Computed values

| formula | space group | theory | result | observed |
|---|---|---|---|---|
| Cs2Na3ScTe4 | C222 | r²SCAN+rVV10 | calculated density 3.87 g/cc; signed distance to the hull of all other phases (positive above) 25 meV per atom; atomization energy per atom 3.20 eV/atom | - |
| SrCdBiH | P3m1 | r²SCAN | calculated density 6.74 g/cc; signed distance to the hull of all other phases (positive above) 10 meV per atom; atomization energy per atom 2.42 eV/atom | - |
| orthorhombic LaInO3 | Pnma | r²SCAN | calculated density 7.12 g/cc; signed distance to the hull of all other phases (positive above) -31 meV per atom; atomization energy per atom 5.77 eV/atom | - |
| La2MoO6 | Ccce | r²SCAN | calculated density 5.78 g/cc; signed distance to the hull of all other phases (positive above) -66 meV per atom; atomization energy per atom 6.57 eV/atom | - |
| KCo4O8 | I4/m | r²SCAN | calculated density 5.31 g/cc; signed distance to the hull of all other phases (positive above) -46 meV per atom; atomization energy per atom 4.63 eV/atom; electronic density of states at the Fermi level N(EF) 0.17 per eV per atom | - |
| Ca2EuAlO5 | P4mm | r²SCAN | calculated density 5.11 g/cc; signed distance to the hull of all other phases (positive above) 45 meV per atom; atomization energy per atom 5.90 eV/atom | - |
| La2YAl3 | P63/mmc | r²SCAN | calculated density 4.70 g/cc; signed distance to the hull of all other phases (positive above) 43 meV per atom; atomization energy per atom 4.22 eV/atom; electronic density of states at the Fermi level N(EF) 0.44 per eV per atom | - |
| Ca2WPN5 | P2 | GGA-PBEsol | calculated density 4.56 g/cc | - |
| Mg4Pd3Bi | P4/mmm | r²SCAN | calculated density 7.24 g/cc; atomization energy per atom 3.22 eV/atom; electronic density of states at the Fermi level N(EF) 0.27 per eV per atom | - |
| Mg2ZnN2 | C2/c | r²SCAN | calculated density 4.06 g/cc; signed distance to the hull of all other phases (positive above) 30 meV per atom; atomization energy per atom 3.49 eV/atom | - |
| CaRuRh2B2 | Cmmm | r²SCAN | calculated density 7.84 g/cc; signed distance to the hull of all other phases (positive above) 12 meV per atom; atomization energy per atom 5.84 eV/atom; electronic density of states at the Fermi level N(EF) 0.39 per eV per atom | - |
| UO2(OH)2·H2O | P21/m | r²SCAN+rVV10 | calculated density 4.77 g/cc; signed distance to the hull of all other phases (positive above) 35 meV per atom; atomization energy per atom 4.87 eV/atom | UO3(H2O)2 (schoepite, Pbca): density = 4.83 g/cm³ (X-ray density from cell) |
| Bi2B4O6Se3 | P-3 | r²SCAN | calculated density 4.92 g/cc; signed distance to the hull of all other phases (positive above) 41 meV per atom; atomization energy per atom 5.37 eV/atom | - |
| half-Heusler LiMgBi | - | r²SCAN | calculated density 5.15 g/cc; signed distance to the hull of all other phases (positive above) 181 meV per atom; atomization energy per atom 2.22 eV/atom | - |
| CaFe3N4 | I-42m | r²SCAN | calculated density 4.62 g/cc; atomization energy per atom 4.70 eV/atom; electronic density of states at the Fermi level N(EF) 0.304 per eV per atom | - |
| BeCN2 | I-4m2 | r²SCAN | calculated density 2.15 g/cc; signed distance to the hull of all other phases (positive above) 57 meV per atom; atomization energy per atom 5.78 eV/atom | - |
| PBr2Cl | Pnma | r²SCAN+D4 | calculated density 2.98 g/cc; signed distance to the hull of all other phases (positive above) 3 meV per atom | - |
| WMo5BC3 | Amm2 | r²SCAN | calculated density 10.29 g/cc; signed distance to the hull of all other phases (positive above) 99 meV per atom; atomization energy per atom 6.64 eV/atom; electronic density of states at the Fermi level N(EF) 0.39 per eV per atom | - |
| Cs3NiO2(O2)2 | P-1 | r²SCAN+U | calculated density 3.95 g/cc; signed distance to the hull of all other phases (positive above) 12 meV per atom | - |
| LaI2 | F-43m | r²SCAN+rVV10 | calculated density 5.29 g/cc; signed distance to the hull of all other phases (positive above) 52 meV per atom; atomization energy per atom 3.98 eV/atom; electronic density of states at the Fermi level N(EF) 0.37 per eV per atom | - |
| chalcopyrite MgSiAs2 | - | r²SCAN | calculated density 3.59 g/cc; signed distance to the hull of all other phases (positive above) -21 meV per atom; atomization energy per atom 3.45 eV/atom | - |
| C15 NbBe2 | - | r²SCAN | calculated density 5.29 g/cc; signed distance to the hull of all other phases (positive above) 20 meV per atom; atomization energy per atom 4.89 eV/atom; electronic density of states at the Fermi level N(EF) 0.46 per eV per atom | density = 5.279 g/cm³ (X-ray density) |
| MoFe4Si3 | Im-3m | GGA-PBE | calculated density 7.33 g/cc; signed distance to the hull of all other phases (positive above) 118 meV per atom; atomization energy per atom 5.25 eV/atom; electronic density of states at the Fermi level N(EF) 0.60 per eV per atom | - |
| Co3TeSe2 | Pmmn | r²SCAN | calculated density 5.76 g/cc; signed distance to the hull of all other phases (positive above) 93 meV per atom; atomization energy per atom 3.74 eV/atom; electronic density of states at the Fermi level N(EF) 0.24 per eV per atom | - |